Computed values

1. aqueous cleavage of the Ge-Ge bond of Ge(OH)-Ge at a corner of a ten-atom cage cut from germanium and capped with H, as on a (111) face (a cluster model of germanium) by HF, with 3 extra explicit water molecules and 1 M etchant, via an associative route: r2SCAN-D4/SMD//B3LYP-D4 (remark: this method missed its lab check; no saddle was found, so a constrained structure stands in for it) G_rel of the second TS (Ge–Ge bond rupture, 25 °C, zero at the isolated reactants) 130.1 kJ/mol
2. aqueous cleavage of the Si-Sb bond of Si(OH)3-SbH2 (a cluster model of antimony-doped silicon) by F⁻, with 3 extra explicit water molecules and 1 M etchant, via an associative route: PBE0-D3(BJ)/SMD//B3LYP-D4 (remark: this method missed its lab check; no saddle was found, so a constrained structure stands in for it) ΔG_TS2 relative to the free reactants (Si-Sb breaking, T = 25 °C) 21.0 kJ/mol
3. the aqueous cleavage of the Si-O bond of Si(OH)F2-OH by F⁻ with NH4⁺, 3 further explicit waters, etchant at 1 mol/L, its parts already together, associative path: LC-ωPBE-D3(BJ)/SMD//B3LYP-D4 (remark: this method missed its lab check; in ωB97M-V/SMD it lies below a neighboring minimum, so is no barrier from that side) free energy at 25 °C of the second activated complex (2 hydrogen transfers) relative to the sum of the individual reactant free energies 29.1 kJ/mol
4. Si-Cl cleavage reaction between the HF₂⁻ anion and halogen-etched silicon in aqueous media (cluster model: Si(SiH₃)₃-Cl), with 3 extra explicit water molecules and 1 M etchant, via an associative route: ωB97M-V/SMD//B3LYP-D4 (remark: this method missed its lab check; no saddle was found, so a constrained structure stands in for it) ΔG_TS2 relative to the free reactants (Si-Cl breaking, T = 25 °C) -12.4 kJ/mol
5. aqueous SnF₃-OSn(OH)₃ + F⁻ reaction (Sn–O cleavage, SnO₂ cluster model), extra explicit waters: 3, etchant: 1 M, path: new group binds to the metal first: r2SCAN-D4/SMD//B3LYP-D4 (remark: this method missed its lab check; no saddle was found, so a constrained structure stands in for it; includes the metal's uptake of water; the metal may hold too few waters; forms with a further bridge, which can be much lower, were left out) ΔG_TS2 relative to the free reactants (Sn-O breaking, T = 25 °C) -134.1 kJ/mol
6. aqueous H₂O₂ with HCl oxidizing the Ge-Ge bond of the germanium model cluster GeH(GeH₃)(OH)-GeH₃, stepwise oxidation mechanism, with 3 additional explicit waters, etchant as a preformed complex at 1 M: PBE0-D3(BJ)/SMD//B3LYP-D4 (remark: this method missed its lab check; in ωB97M-V/SMD it lies below a neighboring minimum, so is no barrier from that side) Gibbs energy ΔG of transition state 2 (transfer of hydrogen) relative to the infinitely separated reactants at 25 °C 29.0 kJ/mol
7. aqueous wet-etch step in which two HF together break the Hf-O bond of the HfO₂ model Hf(OH)₃-OHf(OH)₃, pathway with the new ligand coordinating to the metal first, 3 additional explicit waters, preformed etchant complex at 1 mol/L: LC-ωPBE-D3(BJ)/SMD//B3LYP-D4 (remark: this method missed its lab check; includes the metal's uptake of water; the metal may hold too few waters; forms with a further bridge, which can be much lower, were left out) Gibbs energy of the Hf–F bond-forming transition state (TS2) at 25 °C measured from the reactants at infinite separation -127.2 kJ/mol
8. Si-Ge bond oxidation by H₂O₂ + HCl in water (SiGe, cluster model Si(GeH₃)₂(OH)-GeH₃), stepwise oxidation mechanism, with 3 additional explicit waters, etchant as a preformed complex at 1 M: ωB97M-V/C-PCM//B3LYP-D4 (remark: this method missed its lab check; a structure keeps a stray imaginary mode) Gibbs energy of the second transition state relative to the separated reactants (Si-O forms, Ge-O forms, Si-Ge breaks and O-O breaks, 25 °C) 101.9 kJ/mol
9. wet chemical oxidation of the Ga-P bond in GaP (cluster model Ga(OH)₂(H₂O)-PH₂) by aqueous Br₂, stepwise oxidation mechanism, 3 additional explicit waters, etchant concentration 1 mol/L: ωB97M-V/C-PCM//B3LYP-D4 (remark: this method missed its lab check; no saddle was found, so a constrained structure stands in for it; includes the metal's uptake of water; the metal may hold too few waters) ΔG_TS2 relative to the free reactants (Ga-P breaking, T = 25 °C) -165.3 kJ/mol
10. water-induced Si–Ge bond scission in aqueous SiH₂(GeH₃)-GeH₃ (a molecular model of SiGe), +2 explicit H2O, pure H2O, direct, no adduct: ωB97M-V/SMD//B3LYP-D4 (remark: this method missed its lab check; in ωB97M-V/SMD it lies below a neighboring minimum, so is no barrier from that side) free energy at 25 °C of the second activated complex (2 hydrogen transfers) relative to the sum of the individual reactant free energies 104.0 kJ/mol
11. reaction in which H₂F₃⁻ cleaves the B–O bond of the borosilicate glass model fragment BF₂-OSi(OH)₃ in an aqueous medium, with 3 extra explicit water molecules and 1 M etchant, via an associative route: ωB97M-V/SMD//B3LYP-D4 (remark: this method missed its lab check; in ωB97M-V/SMD it lies below a neighboring minimum, so is no barrier from that side) Gibbs energy ΔG of transition state 2 (transfer of hydrogen) relative to the infinitely separated reactants at 25 °C -22.1 kJ/mol
12. the aqueous cleavage of the Si-Ge bond of SiH(GeH3)2-GeH3 (a cluster model of SiGe) by HF2⁻ with NH4⁺, 3 further explicit waters, etchant at 1 mol/L, its parts already together, associative path: LC-ωPBE-D3(BJ)/SMD//B3LYP-D4 (remark: this method missed its lab check; no saddle was found, so a constrained structure stands in for it; in ωB97M-V/SMD it lies below a neighboring minimum, so is no barrier from that side) Gibbs free energy ΔG at 25 °C of the second transition state, in which the Si–Ge bond breaks and H is transferred, referenced to infinitely separated reactants 107.1 kJ/mol